DFT results

Task: estimate the rVV10+SOC result for Zr substituting for Ca in CaRhAl5 in P4/mmm (1 in 4).
Answer: electronic density of states near the Fermi level (within about 0.4 eV) 0.300 states/eV per atom

Q: What does HISS give for Nb substituting for Mo in Ti2WMoC3 in P1 (1 in 4)?
A: The electronic density of states near the Fermi level (within about 0.4 eV) is 0.269 states/eV per atom.

Q: What does PBEsol give for the Fe_{Cu} defect in cubic perovskite potassium copper trifluoride (1 of 7 replaced) (remark: doubtful: two programs disagree under PBEsol)?
A: The electronic density of states near the Fermi level (within about 0.4 eV) is 0.354 states/eV per atom, the near-E_F spin polarization is 1.15 % and the net spin magnetization integrated over the cell is 0.141 μB.

Task: estimate the r2SCAN+SOC result for the neutral Cu_{Si} defect in Cu₂SiTe₃ in Cm (30-atom supercell).
Answer: electronic density of states near the Fermi level (within about 0.4 eV) 0.321 states/eV per atom